DFT results

LDA predicts that YV2CoH6 (space group Amm2, no. 38) has a volume of 7.6 Å³/atom. PBEsol gives phenacite-type germanium nitride a theoretical band gap of 2.13 eV. mBJ gives MgCd2Zn3Se6 (space group P31m) (+2.4% uniaxial strain along [1-100]) a theoretical smallest direct gap of 2.609 eV. MACE-MPA-0 (machine-learned potential) gives molybdenum diphosphide (space group C2/m, no. 12) (+1% uniaxial strain along [010]) an energy relative to the unstrained cell of 1.019 meV/atom and a uniaxial stress, positive in tension of 2.217 GPa. PBE predicts that SrBaHf2O6 (space group P4/mmm) (+1.6% biaxial strain in the (110) plane) has a lattice constant a of 4.182 Å, a lattice constant c of 8.472 Å, a density of 7.600 g/cm³, a mean distance to the nearest neighbour of 2.261 Å, a shortest distance from Ba to its first shell of neighbours of 2.918 Å and a longest distance from Ba to its first shell of neighbours of 3.018 Å. PBE+U gives K2CaCo2F8 (space group R-3m) an energy of formation of -2.90 eV/atom. SCAN gives Li2RhGaO4 (space group P-3m1, no. 164) an energy of formation of -1.68 eV/atom. LDA predicts that In4Ga4SSe7 (space group P3m1, no. 156) has a hole mass (harmonic mean over directions) of 0.131 m_e.